DFT results

We ran r²SCAN on Ca2Pt2Ga [C2/c] and found that its phonon energy at 50% accumulation of the 77 K electrical resistivity is 11 meV.

We ran HSE06+SOC on AgGaSnTe4 [I-4] and found that its intrinsic thermopower at 600 K is 17 μV/K and its intrinsic thermopower at 900 K is -7 μV/K.

We ran r²SCAN on Sr2Ga2SiO7 [P21] (remark: signs depend on the cell's orientation) and found that its piezoelectric polarisation per unit strain, e14 is -0.01 C/m², its piezoelectric polarisation per unit strain, e16 is -0.02 C/m², its piezoelectric polarisation per unit strain, e21 is -0.08 C/m², its piezoelectric polarisation per unit strain, e22 is -0.06 C/m², its piezoelectric polarisation per unit strain, e23 is 0.00 C/m² and its piezoelectric polarisation per unit strain, e25 is 0.12 C/m².

When Ge3O4 [P42/mbc] is calculated with r²SCAN, the mean vibrational wavenumber of the Ge sublattice is 212 cm^-1 and the mean vibrational wavenumber of the O sublattice is 450 cm^-1.

We ran r²SCAN on CuSc5S8 [F-43m] (at 300 K) and found that its force from third-order IFCs as % of that from second-order IFCs at classical thermal displacements is 20, its percentage contribution of four-phonon processes to the scattering of heat-carrying phonons is 8 and its percent of lattice heat conduction due to interband phonon tunneling is 6.

When luzonite Ga3AlAs4 [P-43m] is calculated with r²SCAN, the rate of change of band-gap energy with temperature at room temperature is -0.41 meV/K, the ΔEg(ZPR) is -74 meV, the band gap renormalization at room temperature is -153 meV, the band gap shift ΔEg at room temperature relative to 0 K is -79 meV and the mean optical dielectric constant is 10.60.

We ran r2SCAN+SOC on conduction electrons in Pb9TiO11 [P4] and found that its Seebeck coefficient at room temperature and a carrier concentration of 1e+18 cm⁻³ is -416 μV/K, its Seebeck coefficient at room temperature and a carrier concentration of 1e+19 cm⁻³ is -226 μV/K, its Seebeck coefficient at room temperature and a carrier concentration of 1e+20 cm⁻³ is -95 μV/K and its Seebeck coefficient at room temperature and a carrier concentration of 1e+21 cm⁻³ is -28 μV/K.

When hole carriers in CaP2 [P21/c] is calculated with HSE06+SOC, the Seebeck coefficient at room temperature and a carrier concentration of 1e+18 cm⁻³ is 468 μV/K, the Seebeck coefficient at room temperature and a carrier concentration of 1e+19 cm⁻³ is 272 μV/K, the Seebeck coefficient at room temperature and a carrier concentration of 1e+20 cm⁻³ is 104 μV/K and the Seebeck coefficient at room temperature and a carrier concentration of 1e+21 cm⁻³ is 32 μV/K.

When holes in In4GeSb2Te [I-42m] is calculated with HSE06+SOC, the Seebeck coefficient at 900 K and a carrier concentration of 1e+18 cm⁻³ is -75 μV/K, the Seebeck coefficient at 900 K and a carrier concentration of 1e+19 cm⁻³ is 274 μV/K, the Seebeck coefficient at 900 K and a carrier concentration of 1e+20 cm⁻³ is 198 μV/K and the Seebeck coefficient at 900 K and a carrier concentration of 1e+21 cm⁻³ is 82 μV/K.

When BaAu2(SO4)4 [C2/m] is calculated with r²SCAN, the average on-site force constant of Ba is 92 N/m, the average on-site force constant of Au is 469 N/m, the average on-site force constant of S is 1188 N/m and the average on-site force constant of O is 373 N/m.

We ran r²SCAN on Cs2Ni3S4 [Fmmm] (at a temperature of 300 K) and found that its median speed of the phonons responsible for heat conduction along the easiest heat-flow direction is 1.7 km/s and its median lifetime of phonons carrying heat along the best-conducting direction is 5.8 ps.

When Ba5Bi3F [I4/mcm] (at a temperature of 300 K) is calculated with r2SCAN+rVV10, the κL is 0.47 W/m-K, the phonon thermal conductivity of the isotopically pure crystal is 0.48 W/m-K, the κL at 100 nm grain size is 0.41 W/m-K, the lattice thermal diffusivity (D_lat) is 0.46 mm²/s, the volumetric heat capacity at constant volume is 1.04 MJ/(m³ K) and the mode-heat-capacity-weighted average anharmonic linewidth as a percentage of frequency is 4.2.